First-principles data

single iridium adatom on a bare TiC(100) surface
functional: transition-state theory on r²SCAN+rVV10
remark: this method missed its lab check on barriers
hopping rate per path in the easiest direction at 25 °C: 2.4e+06 s⁻¹
hopping rate per path in the easiest direction at 100 °C: 4.1e+07 s⁻¹
hopping rate per path in the easiest direction at 250 °C: 1e+09 s⁻¹
hopping rate per path in the easiest direction at 400 °C: 6.3e+09 s⁻¹

Al in Fm-3m, #225, F-H complex (off-center substitutional F at the Al site, interstitial H), 108-site supercell, pair separation 2.15 Å, 1 common host neighbor, F coordinated by 3 Al and H by 3 Al
functional: r2SCAN
minimum H-Al distance: 1.76 Å

non-polar orthorhombic (Pbcn) HfO2 with Si on 3.12% of the cation sites and uncompensated vacancies on 1.56% of the O sites, stress-free, one quasi-random Hf31SiO63 cell
functional: r²SCAN+rVV10
average QTAIM atomic charge of Si: 2.00 e
average QTAIM atomic charge of Hf: 2.73 e
average QTAIM atomic charge of O: -1.38 e

cleavage of the Si–Si bond in the Si cluster model Si(SiH3)2(OH)-SiH3 by aqueous HF2⁻, 1 further explicit water, etchant at 1 mol/L, associative path
functional: ωB97M-V/C-PCM//B3LYP-D4
remark: this method missed its lab check; in ωB97M-V/SMD it lies below a neighboring minimum, so is no barrier from that side; with so few waters the separated reactants lie too high, so the etchant seems too reactive
Gibbs free energy of TS3 (H transfer) relative to the separated reactants at 25 °C: 54.7 kJ/mol